{"compound": "PbHg2ZnTe4", "space_group": "Pmm2, No. 25", "method": "LDA (VWN)", "remark": "doubtful: the gap is so narrow that the bands may be crossed or inverted", "calculated band gap Eg [eV]": 0.08}
{"compound": "Ti3AsN2", "space_group": "P6_3/mmc, No. 194", "system": "lattice fixed to that of Ti3AuN2", "method": "hybrid DFT (HSE06)", "calculated band gap Eg [eV]": 0.00}